First-principles data

Formula  System  Method  Remark  Result
bare TiN(100)  C atom (bonded to 3 H and S) of intact adsorbed MeSH, coverage 0.86 per nm²  r²SCAN+rVV10  -  bond length d(C-H) 1.09 Å; bond length d(C-S) 1.81 Å; Δz above the uppermost heavy atom of the adsorbate-free surface 3.1 Å
hydroxylated monoclinic HfO2 (-111) facet with 2.3 terminal OH and 2.3 μ-OH groups per nm²  C atom (bonded to H, C and N; one of 2 alike) of intact adsorbed 1,3-dimethylimidazol-2-ylidene, surface coverage 0.76 nm⁻²  r²SCAN+rVV10  -  bond length d(C-H) 1.08 Å; d_C-C 1.35 Å; bond length d(C-N) 1.38 Å; Δz above the uppermost heavy atom of the adsorbate-free surface 2.9 Å
bare (0001) face of beta-Si3N4  C atom (bonded to H, 2 C and Ru, and to Si of the surface) of intact adsorbed RuCp2, surface coverage 0.67 nm⁻²  r²SCAN+rVV10  the surface is metastable, as it has a lower form; partly dissociated, with a bond stretched by over 18%  bond length d(C-H) 1.19 Å; shortest C-C bond distance 1.48 Å; maximum bond distance r_max(C–C) 1.55 Å; bond length d(C-Ru) 2.42 Å; C–Si(surf) bond length 1.97 Å; Δz above the uppermost heavy atom of the adsorbate-free surface 1.1 Å
adsorbate-free Ru (0001) facet  C atom (in C2H6Ga; bonded to 3 H and Ga; one of 2 alike) of the adsorbed product of the step GaMe3 → GaMe2* + Me*, surface coverage 0.99 nm⁻²  r²SCAN+rVV10  the product may have lower forms  bond length d(C-H) 1.09 Å; bond length d(C-Ga) 1.98 Å; Δz above the uppermost heavy atom of the adsorbate-free surface 3.4 Å
dehydrated amorphous SiO2 with strained, exposed Si sites and 1.4 free OH/nm²  C atom (in C4H10Ga; bonded to 3 H and C; one of 2 alike) of reacted GaEt3 (split into C4H10Ga (on O) and C2H5 (on Si)), surface coverage 0.69 nm⁻²  r²SCAN+rVV10  one small patch, and a learned potential made the glass; the surface is metastable, as it has a lower form; other products may be lower  bond length d(C-H) 1.09 Å; d_C-C 1.53 Å; Δz above the uppermost heavy atom of the adsorbate-free surface 1.6 Å
bare Ir(111)  C atom (bonded to H and 2 C, and to Ir of the surface; one of 3 alike) of intact adsorbed pyridine, coverage 0.98 per nm²  r²SCAN+rVV10  -  bond length d(C-H) 1.09 Å; shortest C-C bond distance 1.43 Å; maximum bond distance r_max(C–C) 1.47 Å; C–Ir(surf) bond length 2.19 Å; Δz above the uppermost heavy atom of the adsorbate-free surface 2.2 Å
gaseous methoxytrimethylsilane (SiMe3(OMe))  C atom (bonded to 3 H and Si; one of 3 alike), isolated gas-phase molecule  r²SCAN+rVV10  -  bond length d(C-H) 1.09 Å; bond length d(C-Si) 1.87 Å
clean C54 TiSi2(001) surface  C atom (bonded to H and 2 O, and to Si of the surface) of intact adsorbed HCOOH, surface coverage 0.64 nm⁻²  r²SCAN+rVV10  the thin slab distorts; the surface is metastable, as it has a lower form  bond length d(C-H) 1.09 Å; shortest C–O bond length 1.41 Å; longest C–O bond 1.47 Å; C–Si(surf) bond length 1.96 Å; Δz above the uppermost heavy atom of the adsorbate-free surface 1.7 Å
clean NiSi(010) slab (Miller indices referred to the Pnma cell with b shortest)  C atom (bonded to H and 2 C, and to Ni of the surface) of intact adsorbed thiophene, surface coverage 0.89 nm⁻²  r²SCAN+rVV10  the thin slab distorts; the surface is metastable, as it has a lower form  bond length d(C-H) 1.08 Å; shortest C-C bond distance 1.39 Å; maximum bond distance r_max(C–C) 1.51 Å; C–Ni(surf) bond length 2.11 Å; Δz above the uppermost heavy atom of the adsorbate-free surface 2.1 Å
adsorbate-free Mo (110) facet  C atom (in C10H9ClHf; bonded to H, 2 C and Hf; one of 7 alike) of reacted HfCp2Cl2 (split into C10H9ClHf (on Mo), H (on Mo) and Cl (on Mo)), surface coverage 0.89 nm⁻²  r²SCAN+rVV10  other products may be lower  bond length d(C-H) 1.08 Å; shortest C-C bond distance 1.41 Å; maximum bond distance r_max(C–C) 1.42 Å; bond length d(C-Hf) 2.51 Å; Δz above the uppermost heavy atom of the adsorbate-free surface 3.9 Å
amorphous Al2O3 with 7.2 F per nm²  C atom (bonded to 3 H and C; C-C 1.54 Å; one of 2 alike) of intact adsorbed AlEt3, coverage 0.90 per nm²  r²SCAN+rVV10  one small patch, and a learned potential made the glass; the surface is metastable, as it has a lower form; partly dissociated, with a bond stretched by over 18%; a bond of the surface opens  bond length d(C-H) 1.09 Å; Δz above the uppermost heavy atom of the adsorbate-free surface 1.5 Å
gaseous tetraethoxohafnium (Hf(OEt)4)  C atom (bonded to 2 H, O and C; one of 4 alike), isolated gas-phase molecule  r²SCAN+rVV10  -  bond length d(C-H) 1.10 Å; bond length d(C-O) 1.40 Å; d_C-C 1.52 Å
gaseous trimethyl(trimethylphosphine)gold (AuMe3(PMe3))  C atom (bonded to 3 H and Au; one of 3 alike), isolated molecule  r²SCAN+rVV10  -  bond length d(C-H) 1.09 Å; bond length d(C-Au) 2.12 Å
adsorbate-free Cu (111) facet  C atom (bonded to H and 2 N) of intact adsorbed imidazole, surface coverage 1.14 nm⁻²  r²SCAN+rVV10  -  bond length d(C-H) 1.08 Å; shortest C–N bond length 1.32 Å; longest C–N bond 1.35 Å; Δz above the uppermost heavy atom of the adsorbate-free surface 2.9 Å
clean Si0.5Ge0.5(100)-p(2×2) with buckled dimers  C atom (bonded to 3 H and O) of intact adsorbed MeOH, surface coverage 0.82 nm⁻²  r²SCAN+rVV10  one random arrangement of the alloy  bond length d(C-H) 1.09 Å; bond length d(C-O) 1.47 Å; Δz above the uppermost heavy atom of the adsorbate-free surface 1.2 Å
amorphous InGaZnO4 surface at a coverage of 6.9 OH per nm²  C atom (in C3H8AlO2; bonded to 3 H and C; one of 2 alike) of the adsorbed product of the step O-AlMe(OiPr)* + H2O → O-Al(OH)(OiPr)* + CH4 (earlier: AlMe2(OiPr) monomer binds at O-H and loses Me as CH4), surface coverage 0.86 nm⁻²  r²SCAN+rVV10  one small patch, and a learned potential made the glass; the surface is metastable, as it has a lower form; the product may have lower forms  bond length d(C-H) 1.09 Å; d_C-C 1.51 Å; Δz above the uppermost heavy atom of the adsorbate-free surface 2.0 Å